Calculations on Zr transport along the (10-12)/[1-210] symmetric tilt grain boundary in hexagonal close-packed Ru with RPBE (remark: the same calculation in r2SCAN missed its lab check) yield a migration barrier of the pair of substitutional Zr and a vacancy on Ru sites (along [1-210]) of 2.24 eV and a migration barrier of the pair of substitutional Zr and a vacancy on Ru sites (along [10-1-1]) of 3.12 eV.